DFT results

formula	case	functional	remark	average initial-state O 1s BE shift vs. the same atoms in the defect-free cell [eV]
amorphous InGaZnO_x (In/Ga/Zn molar ratio 1/4/1)	11 O atoms (those within 4 Å of the defect) at interstitial H (charge -1; as H on metal; nearest metals In at 1.7 Å, Ga at 2.6 Å, In at 2.7 Å, Ga at 2.8 Å and Zn at 2.8 Å)	r²SCAN	not checked against measurements; a learned potential made the glass; usually not the lowest form at this charge; without the cell's charged background, about 0.2 eV higher per unit of positive charge	-0.25
amorphous form of In2O3	11 non-hydroxyl O atoms (those within 4 Å of the defect) at interstitial H (charge -1; as a hydroxyl; nearest metals In at 2.3 Å, In at 2.7 Å, In at 2.7 Å, In at 2.8 Å and In at 3.1 Å)	r²SCAN	not checked against measurements; a learned potential made the glass; it may ionize in a larger cell; metals trap two of the electrons, and in HSE06 such forms are almost never as stable as charge +1; includes a lasting rearrangement of the glass; without the cell's charged background, about 0.2 eV higher per unit of positive charge	-0.13